According to r2SCAN + Kubo-Greenwood on PBEsol geometries, a random distribution of W on the Al sublattice of Al<sub>3</sub>Sc in No. 221 (Al-site fraction 16%, overall site fraction 12.0/100, no phonons, direction-averaged) has a residual resistivity of 167 μΩ cm and a residual resistivity per defect concentration of 14 μΩ cm per % of sites.
At the PBEsol + Kubo-Greenwood level, randomly placed Zr atoms on Al sites in CuAl2 in I4/mcm (11.9 per 100 lattice sites, or 18% of the Al sites, atoms at rest, averaged over directions) (remark: many defects may have changed form on relaxing) shows a residual resistivity of 112 μΩ cm and a residual resistivity per defect concentration of 9.4 μΩ cm per % of sites.
At the LDA + Kubo-Greenwood on PBEsol geometries level, randomly distributed Al vacancies in Al<sub>3</sub>Y in No. 194 (Al-site fraction 8%, overall site fraction 6.2/100, no phonons, direction-averaged) shows a residual resistivity of 89.6 μΩ cm and a residual resistivity per defect concentration of 14 μΩ cm per % of sites.
At the LDA + Kubo-Greenwood on PBEsol geometries level, a random distribution of Co on the Ni sublattice of NiSi in No. 62 (Ni-site fraction 6%, overall site fraction 3.1/100, no phonons, direction-averaged) (remark: the extrapolation to zero broadening is over 20% unsure) shows a residual resistivity of 6.6 μΩ cm and a residual resistivity per defect concentration of 2.1 μΩ cm per % of sites.
According to PBEsol + Kubo-Greenwood, a random distribution of In on the Rh sublattice of Rh in No. 225 (2.9 defects per 100 lattice sites, static lattice, directionally averaged) has a residual resistivity of 9.9 μΩ cm and a residual resistivity per defect concentration of 3.4 μΩ cm per % of sites.
At the r2SCAN + Kubo-Greenwood on PBEsol geometries level, anti-site disordering in Ni<sub>3</sub>Al in No. 221 (S = 0.00 on a scale from 0 (random) to 1 (ordered), ferromagnetic start, static atoms, directional average, majority and minority spin currents in parallel) (remark: not checked against measurements; spin mixing could raise it; any ferromagnetism of this host is weak, and may not be real; this functional tends to overestimate metals' moments) shows a residual resistivity of 48.3 μΩ cm.
According to PBEsol + Kubo-Greenwood, a random distribution of F on the Ru sublattice of RuAl in No. 221 (Ru-site fraction 24%, overall site fraction 11.8/100, no phonons, direction-averaged) (remark: the lattice partly rebuilt itself on relaxing) has a residual resistivity of 147 μΩ cm and a residual resistivity per defect concentration of 12 μΩ cm per % of sites.
According to LDA + Kubo-Greenwood on PBEsol geometries, Ni<sub>48</sub>Al<sub>12</sub>N<sub>40</sub> as a non-crystalline solid (melt-quenched, FM starting moments, ions held fixed, spin-resolved conductivities summed) (remark: the same calculation in PBEsol missed its lab check on glasses; spin mixing could raise it; the true value may be far higher, owing to localization; some light atoms bonded to each other; partly a metal with trapped N2 molecules; its elements have begun to separate, so it may depend on the cell's size; not fully relaxed; a learned potential made the glass) has a residual resistivity of 317 μΩ cm.
According to PBEsol + Kubo-Greenwood, a random distribution of Sn on the Si sublattice of TiSi<sub>2</sub> in No. 70 (Si-site fraction 18%, overall site fraction 11.9/100, no phonons, direction-averaged) (remark: over 15% unsure, as the sampled cells differ; the extrapolation to zero broadening is over 20% unsure) has a residual resistivity of 20.1 μΩ cm and a residual resistivity per defect concentration of 1.7 μΩ cm per % of sites.
According to r2SCAN + Kubo-Greenwood on PBEsol geometries, W<sub>54</sub>N<sub>36</sub>O<sub>10</sub> as a non-crystalline solid (melt-quenched, static structure) (remark: this method missed its lab check on glasses; a learned potential made the glass) has a residual resistivity of 287 μΩ cm.
At the LDA + Kubo-Greenwood on PBEsol geometries level, a random distribution of Hf on the Al sublattice of Al in No. 225 (12.0 defects per 100 lattice sites, static lattice, directionally averaged) shows a residual resistivity of 60.5 μΩ cm and a residual resistivity per defect concentration of 5.0 μΩ cm per % of sites.
According to r2SCAN + Kubo-Greenwood on PBEsol geometries, a random distribution of Ga on the Al sublattice of NiAl in No. 221 (Al-site fraction 12%, overall site fraction 6.1/100, no phonons, direction-averaged) (remark: the extrapolation to zero broadening is over 20% unsure; unreliable and perhaps mostly an artifact, as the method gives even the perfect crystal a sizable resistivity) has a residual resistivity of 0.82 μΩ cm and a residual resistivity per defect concentration of 0.13 μΩ cm per % of sites.
According to PBEsol + Kubo-Greenwood, a random distribution of S on the N sublattice of ZrN in No. 225 (N-site fraction 6%, overall site fraction 2.9/100, no phonons, direction-averaged) has a residual resistivity of 9.1 μΩ cm and a residual resistivity per defect concentration of 3.2 μΩ cm per % of sites.
At the LDA + Kubo-Greenwood on PBEsol geometries level, a random distribution of Ga on the Mo sublattice of Mo in No. 229 (3.0 defects per 100 lattice sites, static lattice, directionally averaged) shows a residual resistivity of 19.2 μΩ cm and a residual resistivity per defect concentration of 6.4 μΩ cm per % of sites.
According to LDA + Kubo-Greenwood on PBEsol geometries, randomly distributed La vacancies in LaSi<sub>2</sub> in No. 141 (La-site fraction 19%, overall site fraction 6.2/100, no phonons, direction-averaged) (remark: from only two cells) has a residual resistivity of 55.8 μΩ cm and a residual resistivity per defect concentration of 8.9 μΩ cm per % of sites.
According to LDA + Kubo-Greenwood on PBEsol geometries, a random distribution of Cl on the Ir sublattice of Ir in No. 225 (2.9 defects per 100 lattice sites, static lattice, directionally averaged) has a residual resistivity of 14.6 μΩ cm and a residual resistivity per defect concentration of 5.1 μΩ cm per % of sites.